At the r2SCAN meta-GGA level, cesium potassium cadmium oxide (CsKCdO2) (space group C2/m) shows an avg. NN distance at the K site (4 neighbors) of 2.659 Å.